First-principles data

According to HSE06 on r2SCAN+rVV10 geometries, tetragonal P42/nmc Hf0.5Zr0.5O2 (epitaxially strained to the (101) plane of the polar phase at -3% biaxial strain, in its own lowest-energy orientation, single Hf16Zr16O64 SQS) (remark: not checked against measurements) has a calculated VBM–CBM gap of 5.95 eV.
At the r2SCAN+rVV10 level, polar o-ZrO2 with 6.25% of the cations replaced by Al and 1.56% of the O sites left vacant as compensation (+1% biaxially strained (111) film, disorder represented by a single Zr30Al2O63 SQS, concerted polarization flip via Pbcm as the oxygens pass between cations from one side of their plane to the other) shows a mean anion–cation relative displacement of 0.803 Å and an average dynamical charge per anion along the switching path of -2.01 e.
According to r2SCAN+rVV10, a surface Mo atom (bonded to 2 O and 10 Mo, and to O of the adsorbate; 1.1 Å below the adsorbate-free surface's top heavy atom) beside reacted SiMe3(OMe) (split into C3H9Si (on O) and CH3O (on Mo)) on Mo(110)-(2×1) with 0.5 ML of O in threefold hollow sites (at a coverage of 0.89/nm²) (remark: other products may be lower) has a minimum bond distance r_min(Mo–O) of 2.03 Å, a longest Mo–O bond length of 2.25 Å, a Mo-Mo bond length (min) of 2.68 Å, a maximum Mo–Mo bond length of 3.18 Å and a Mo(surface)-O(adsorbate) bond distance of 2.22 Å.
At the harmonic transition-state theory on r2SCAN+rVV10//rev-vdW-DF2 level, the decomposition of surface-bound SiCl(CH3)2 to surface-bound Si(CH3)2 and chlorine adatom on Ru(0001) (remark: the same calculation in rev-vdW-DF2 missed its lab check on barriers) shows a log₁₀ of the forward rate constant k_f (s⁻¹) at 200 °C of 13.0, a log₁₀ of the forward rate constant k_f (s⁻¹) at 300 °C of 13.0, a log₁₀ of the forward rate constant k_f (s⁻¹) at 400 °C of 13.0 and a 300 °C reverse rate constant per site at unit coverages, log10(k/s⁻¹) of 6.1.
According to HSE06, Fe in an interstitial position in α-quartz silica (P3_221) (charge +1, spin 3/2, about C2 symmetry, nucleus: Si with 4 O at 1.59 to 1.65 Å, 2.73 Å from the atom with the most spin) has a Voronoi spin population of the atom of -0.001 electrons, a spin-up minus spin-down s occupation in the atom's PAW sphere of -0.001 electrons, a l = 1 component of the spin population in the atom's PAW sphere of -0.001 electrons and a d-projected spin magnetization within the atom's PAW sphere of -0.001 electrons.
According to r2SCAN, an O atom (of a hydroxyl; neighbours Zn at 2.07 Å (which has 4 O), In at 2.12 Å (5 O); H at 0.974 Å; 0.97 Å from the defect) at interstitial H (charge +1; as a hydroxyl; nearest metals Zn at 2.4 Å, Zn at 2.5 Å, In at 2.6 Å, Ga at 2.6 Å and In at 2.7 Å) in a-In–Ga–Zn–O with cation ratio In:Ga:Zn = 1:3:2 (remark: such values missed their lab check; a learned potential made the glass) has a ¹⁷O quadrupolar coupling constant C_Q of -5.55 MHz and an electric field gradient asymmetry parameter of 0.32.
According to r2SCAN-D4/SMD//B3LYP-D4, the Si–O bond-breaking step in the wet etching of SiO2 (modeled by the SiF3-OSiH3 cluster) by aqueous HF with acetic acid (extra explicit H2O: 3, etchant: 1 mol/L, preassociated, mechanism: associative) (remark: this method missed its lab check; the change with temperature is unreliable) has a per-bond log10 TST rate (rate in s⁻¹) for 1 M preassociated etchant at T = 80 °C of 8.2.
At the r2SCAN with half a core hole level, an O atom (of a hydroxyl; neighbours Zn at 2.05 Å (which has 4 O), In at 2.10 Å (5 O), Zn at 2.10 Å (4 O); H at 1.042 Å; 1.04 Å from the defect) at interstitial H (charge +1; as a hydroxyl; nearest metals Zn at 2.5 Å, In at 2.6 Å, Ga at 2.6 Å, Zn at 2.6 Å and Zn at 2.8 Å) in amorphous InGaZnO4 with a low mass density of 4.75 g cm⁻³ (remark: such values missed their lab check; a learned potential made the glass; includes a lasting rearrangement of the glass) shows an O K-edge absorption onset shift relative to the same atom without the defect of 1.38 eV and a ΔE_centroid (O K-edge XAS, relative to the same atom without the defect) of 1.58 eV.